compound, space group, method, result
monoclinic CsTl2MoBr6, "P2_1/c, No. 14", r2SCAN+U+rVV10, net moment 0.30 μB per atom
tetragonal tungsten bronze K2LaTa5O15, -, HSE06, calculated least direct gap 4.49 eV; calculated band gap with spin-orbit coupling 4.06 eV; calculated least direct gap with spin-orbit coupling 4.47 eV
LiCl·2H2O, P21/c, r2SCAN+rVV10, electron mass (along b) 0.49 m_e; electron mass (at 5° from [101]) 0.50 m_e; electron mass (at 4° from [10−1]) 0.55 m_e
monoclinic La2Ni, "C2/m, No. 12", r²SCAN, resistivity times mean free path along worst axis 31.6 ×10⁻¹⁶ Ω m²; spin polarisation of current -10 %
orthorhombic ScHf2Ag, "Pmma, No. 51", r²SCAN, mean Bader charge (Sc) 1.42 e; mean Bader charge (Hf) -0.02 e; mean Bader charge (Ag) -1.37 e
cubic MgRhTe, "F-43m, No. 216", r²SCAN, reflectance (450 nm) 26 %; reflectance (550 nm) 24 %; reflectance (633 nm) 26 %; reflectance (650 nm) 25 %
tetragonal CeRu4B4, "I4_1/acd, No. 142", r²SCAN, "electrons per atom (filled shells, B 2p) 2.3; band centre from the Fermi level (filled shells, B 2p) -4.17 eV"
tetragonal Ta5Cr4Mn, "P4/mmm, No. 123", r²SCAN, field gradient Vzz (Mn) -1.37 ×10²¹ V/m²; field gradient's asymmetry (Mn) 0.00; quadrupole coupling size (Mn) 11.0 MHz; highest NQR line (Mn) 3.29 MHz